Simulation summary

Task: estimate the r2SCAN+D3(BJ)-ATM result for O4 Ti1 V1 (space group I4̄m2, No. 119) (F₂₂₂ starting geometry) (remark: doubtful: it includes the strain energy of another functional's geometry).
Answer: formation energy -2.93 eV per atom

Task: estimate the r2SCAN+D3(BJ) result for GaB5N6 (space group P-62m) (remark: doubtful).
Answer: mean electron effective mass 0.72 electron masses